crystal	case	method	remark	energy of the solute at its most stable segregation site minus that on a substitutional site in bulk RhAl [eV]
Ni substituting for Rh at the Σ3 (112)[1-10] symmetric tilt grain boundary in CsCl-type RhAl	one solute atom per 0.87 nm²	r2SCAN meta-GGA	not checked against measurements	-0.40